rhombohedral Co1 Ir3 Sb4 Se3 Te1 (R3) by MS2 (remark: doubtful: it includes the strain energy of another functional's geometry) → mixing enthalpy with respect to R3 Ir4Sb4TeSe3 and R3 Co4Sb4TeSe3 14.81 meV atom⁻¹
rhombohedral Co3 Ir1 Sb4 Se3 Te1 (R3) by MS2 (remark: doubtful: it includes the strain energy of another functional's geometry) → mixing enthalpy with respect to R3 Ir4Sb4TeSe3 and R3 Co4Sb4TeSe3 -0.318 meV atom⁻¹